Crystal  Space group  System  Functional  Remark  Result  measured
orthorhombic ordered BeZnS0.5Te1.5  Pmm2, #25  external pressure of 0.5 GPa  hybrid DFT (HSE06)  -  onset of strong absorption (10 per μm) 3.788 eV; reflectance at 589 nm 20.79 %; refractive index at 589 nm 2.676; extinction coefficient at 589 nm 0.000; refractive index at 193 nm 2.610; extinction coefficient at 193 nm 2.782  -
orthorhombic CoGeNb  Pnma, #62  +1.5% strain applied along the [001] axis  DFT-PBEsol  -  density of states within about 0.4 eV of the Fermi level 0.623 states/eV per atom; energy relative to the unstrained cell 2.310 meV/atom; uniaxial stress, positive in tension 3.638 GPa  -
hexagonal tungsten ditelluride  P-6m2, #187  -1.5% (0001) biaxial strain, out-of-plane dimension fixed  DFT (r2SCAN)  -  hole mass (harmonic mean over directions) 0.624 m_e  -
MgSn2HgSe4  P2/m  -  DFT-PBEsol  -  volume 24.1 Å³ per atom  -
CaRhPdGe2  I-4m2  -  DFT-PBEsol  without LO-TO splitting  highest zone-center phonon frequency 250 cm⁻¹  -
AsO6SbU  -  nanosheet, +3% in-plane biaxial strain  HISS  doubtful  electron affinity 2.87 eV  -
Sr4PBiO  I4mm  -  DFT (r2SCAN)  -  formation energy -1.75 eV per atom  -
trigonal BaK2MnO8V2  P-3m1, #164  +2% (11-20) biaxial strain, out-of-plane dimension fixed  EV93  -  largest spin moment on one atom 4.450 μB  -
tetragonal ordered Zr0.5Ti0.5FeIrSi  P-4m2, #115  -  DFT (r2SCAN)  -  density of states within about 0.2 eV of the Fermi level 0.479 states/eV per atom  -
trigonal MoN2V3  P3m1, #156  -  PET-MAD-S 1.6 (machine-learned potential)  -  volume 10.7 Å³ per atom  -
Tl3AsSe3  R3m  +2.25% uniaxial strain along [1-100]  GW (G0W0 from PBEsol)  -  calculated band gap 0.73 eV  unstrained Tl3AsSe3 (R3m): band gap 1.3 eV
tetragonal MoO2PSr  P4/mmm, #123  -  DFT (r2SCAN)  -  calculated band gap 0.00 eV  -
monoclinic ordered Mg1.5Zn0.25Cd0.25IrSi  Cm, #8  -  SG4  -  density of states within about 0.4 eV of the Fermi level 0.229 states/eV per atom  -
tetragonal Al3Co4Ti  I4/mmm, #139  external pressure of 3 GPa  MGGAC  -  density of states within about 0.2 eV of the Fermi level 0.484 states/eV per atom; spin polarisation near the Fermi level 64.31 %; largest spin moment on one atom 0.571 μB  -
ZrSnS2Se2  P3m1  +2.4% biaxial strain in the (0001) plane, other dimensions held  r2SCAN+D3(BJ)  -  mean electron effective mass 0.48 electron masses  -
cubic CdMo3  Pm-3n, #223  -  DFT (r2SCAN)  -  calculated band gap 0.00 eV  -